VTiSi₄ in #22 was studied in PET-OMAD-S (machine-learned potential), where its min. optical phonon freq. at Γ (imag. as negative) equals 184.5 cm^-1.